Calculated properties

When BaSnS2 [R-3m] (on the lattice of PbSnS2) is calculated with PBEsol, the mean distance to the closest neighbouring atom is 2.873 Å and the mean bond length between the Ba site and its 6 nearest neighbours is 2.994 Å.

We ran r2SCAN+D3(BJ) on ordered WSe0.5Te1.5 [No. 6] (under uniaxial strain of +3% in the [010] direction, other dimensions fixed) and found that its mean distance to the closest neighbouring atom is 2.687 Å, its shortest center-to-vertex distance in the Se coordination polyhedron is 2.521 Å and its d_max from Se to its first coordination shell is 2.707 Å.

We ran PBE+D3(BJ) on HfSnSe4 [No. 164] (in the unit cell of SnGeSe4) and found that its mean distance to the closest neighbouring atom is 2.680 Å and its mean bond length between the Hf site and its 6 nearest neighbours is 2.668 Å.

When CaLu2ZrCu4 [No. 166] (under uniaxial strain of +1.5% in the [0001] direction, other dimensions fixed) is calculated with PBE, the mean distance to the closest neighbouring atom is 2.843 Å, the shortest center-to-vertex distance in the Zr coordination polyhedron is 2.786 Å and the d_max from Zr to its first coordination shell is 2.882 Å.

When NiFe [No. 12] ((100) plane strained biaxially by +1.5%, remaining dimensions unchanged) is calculated with PBE, the mean distance to the closest neighbouring atom is 2.470 Å, the shortest center-to-vertex distance in the Fe coordination polyhedron is 2.470 Å and the d_max from Fe to its first coordination shell is 2.596 Å.

We ran PBEsol on LiFePO4 [Pnma] (-3% biaxial strain in the (001) plane, other dimensions held) (remark: not the ground state) and found that its mean distance to the closest neighbouring atom is 1.677 Å, its shortest center-to-vertex distance in the P coordination polyhedron is 1.526 Å and its d_max from P to its first coordination shell is 1.563 Å.

When YScAlN3 [P3m1] (on the lattice of YScGaN3) is calculated with PBEsol, the mean distance to the closest neighbouring atom is 2.235 Å and the mean bond length between the Al site and its 6 nearest neighbours is 2.176 Å.

We ran PBE on In2GaAs3 [No. 9] ([001], [010] shear strain component = +1.5%) and found that its mean distance to the closest neighbouring atom is 2.558 Å, its shortest center-to-vertex distance in the Ga coordination polyhedron is 2.501 Å and its d_max from Ga to its first coordination shell is 2.530 Å.